First-principles data

Within r²SCAN, trigonal In2 La2 Pd1 Pt3 (space group P3m1) is found to have a reflectivity (450 nm) of 43 %, a reflectivity (550 nm) of 41 %, a reflectivity (633 nm) of 52 % and a reflectivity (650 nm) of 55 %.